According to r2SCAN+rVV10, the reaction [C4H9O3P]H* + MoCl5 → [C4H9O3P]MoCl4* + HCl at a full inhibitor layer of butylphosphonic acid (bound by BuPO3H2 + OH* → PC4H10O3* + H2O; 5.6 per nm²), less one molecule per cell, on Cu2O(100) with 5.6 bridging OH per nm² (a model of copper's native oxide) (1.43 nm² cell) (remark: not checked against measurements; from a constrained structure, not a true saddle; the reference layer relaxed to a lower form; the true top may be higher) has an ETS relative to the separated reactants of 0.60 eV. According to transition-state theory on r2SCAN+rVV10, the reaction SiMe2(NMe2)2 → SiMe2(NMe2)* + NMe2* (SiMe2(NMe2)2 = bis(dimethylamino)dimethylsilane) on amorphous MoO3 with 4.1 × 10¹⁴ OH/cm² (model of Mo native oxide) (1.46 nm² cell, gas at 10 Pa) (remark: this method missed its lab check on sticking probabilities; a structure isn't fully relaxed; an electron probably moves on adsorption; one patch of a glass that a learned potential made; the adsorbed molecule is an ion; the product can fall back, so it assumes a further step that takes 1 s; with estimated vibrations) has a log10 of the net rate per site in s⁻¹ at 150 °C, for this reaction in the absence of competing ones of -3.2, a log10 of the net rate per site in s⁻¹ at 250 °C, for this reaction in the absence of competing ones of -2.9, a log10 of the net rate per site in s⁻¹ at 350 °C, for this reaction in the absence of competing ones of -3.7 and a log10 of the net rate per site in s⁻¹ at 450 °C, for this reaction in the absence of competing ones of -5.2.